We ran r2SCAN+rVV10 on the band of the symmetric P-H stretch of PH2 bonded to Si (one mode per cell) at the reacting site after the step PH3(g) → PH2* + H* (at two neighbouring top atoms (bare Si and bare Si)) on H/Si(111) (H-capped everywhere but the reacting site) (1.2 nm² cell) (remark: not checked against measurements; this method's intensities are noisy on Si and Ge, and weak ones by twofold or more; the product may have lower forms) and found that its out-of-plane IR intensity per cell is 2.3 km/mol.
When the band of the umbrella of CH3 bonded to C (6 modes per cell) at the reacting site after the step O-H* + Mo(NtBu)2(NMe2)2 → O-Mo(NtBu)2(NMe2)* + HNMe2 on α-cristobalite SiO₂(101) slab bearing 4.9 single silanols (≡Si-OH) per square nanometer of surface (1.6 nm² cell) is calculated with DFT (PBEsol) (remark: not checked against measurements; the product may have lower forms; rough, from few k-points), the in-plane infrared intensity Ix + Iy per cell is 55 km/mol.